{"compound": "TlYbS2", "space_group": "R-3m, No. 166", "system": "neutral V_S defect, vs. pure elements, 28 atoms/cell", "method": "HSE", "remark": "doubtful: it includes the strain energy of another functional's geometry", "defect formation energy [eV]": -0.02}
{"compound": "NaBa3NbO6", "space_group": "R-3c, No. 167", "system": "neutral Ba_i defect, vs. pure elements, 44 atoms/cell", "method": "WC", "remark": "doubtful: it includes the strain energy of another functional's geometry", "defect formation energy [eV]": 3.53}
{"compound": "In3SeF7", "system": "Br_F defect (site 1 of 3) in a sheet, on 1 of 21 sublattice sites", "method": "r2SCAN+rVV10", "remark": "doubtful", "ionization energy [eV]": 7.87}
{"compound": "InAg", "space_group": "Pmma, No. 51", "method": "r2SCAN+SOC", "density of states within about 0.4 eV of the Fermi level [states/eV per atom]": 0.277}